beta-CsBiS₂, (001) surface plane, t_film = 3.6 Å; r2SCAN; surface energy γ: 0.25 J/m2
MgCu₂I₄ (space group I-42m, No. 121); HSE06; ΔEf: -0.78 eV/atom
Sr₂Ag₂ZrS₅ (space group C2/m, No. 12), (010) surface plane, t_film = 5.8 Å; TASK; CBM depth below vacuum: 3.92 eV
Rb₂CuAuCl₂Br₄ (space group I4/mmm, No. 139), (100) surface plane, t_film = 14.8 Å; HISS; theoretical direct band gap: 1.425 eV